Calculated properties

Task: estimate the r2SCAN + spin-orbit coupling result for orthorhombic FeNiPd14 (Amm2).
Answer: Fe orbital magnetic moment (spin quantization axis along b) 0.064 μ_B and orbital contribution to the Fe magnetic moment with spins oriented along the c axis 0.066 μ_B

Q: What does DFT-r2SCAN give for tetragonal Ba2Au3Sn4Bi (P-4m2)?
A: The elastic stiffness constant C44 is 11.2 GPa.

Q: What does r2SCAN + spin-orbit coupling give for tetragonal VMnIrGa (I-4m2)?
A: The orbital contribution to the Mn magnetic moment with spins oriented along the c axis is 0.044 μ_B, the orbital contribution to the Ir magnetic moment with spins oriented along the c axis is 0.036 μ_B, the orbital moment μ_L of V for spins parallel to the a axis is 0.015 μ_B, the orbital moment μ_L of Mn for spins parallel to the a axis is 0.040 μ_B and the orbital moment μ_L of Ir for spins parallel to the a axis is 0.071 μ_B.

Q: What does DFT-r2SCAN give for tetragonal In2IrO6 (P42/mnm)?
A: The abs(C_Q) for Ir is 766 MHz and the highest-frequency Ir NQR line is 402 MHz.